Compound  Space group  System  Theory  Remark  Work function φ [eV]
Ni$_{5}$As  #12  (110) slab, 12.2 Å film  r2SCAN  -  4.95
ThSb  -  (110) film, about 11 Å thick, with La for the outermost Th  HSE06  -  3.72
Pt$_{2}$AuGa$_{2}$  #127  (100) slab, 14.8 Å film  HSE06  -  4.93
CoNi2Al2  -  (10-11) film, about 9 Å thick (on the ordered crystal's own axes), with Si for the outermost Al  HSE12s  doubtful  4.36